DFT results

r2SCAN gives K<sub>2</sub>Al<sub>2</sub>O<sub>3</sub>F<sub>2</sub> (#12) a K/μ of 1.92, a longitudinal sound velocity of 5.47 km s⁻¹, a sound velocity v<sub>T</sub> (shear mode) of 3.03 km s⁻¹, a Debye-averaged speed of sound of 3.38 km s⁻¹, a Debye temperature of 403 K and a glass limit of κ<sub>lat</sub> of 1.0 W/(m K).
r2SCAN gives CaMg<sub>2</sub>AsN (#123) an ab-plane hole mass of 0.26 m0 and a m*<sub>h</sub>,∥c of 1.1 m0.
r2SCAN gives MgSc2S4 (Pnma) an electron effective mass of 1.00 m0.
r2SCAN+rVV10 gives MgAl2Te4 (P-42m) an Al 3p orbital occupancy per atom of 1.8, a Te 5s orbital occupancy per atom of 1.7, a mean energy of the filled tellurium 5s states measured from the valence band edge of -10.69 eV, a Te 5p orbital occupancy per atom of 4.6 and a mean energy of the filled tellurium 5p states measured from the valence band edge of -2.05 eV.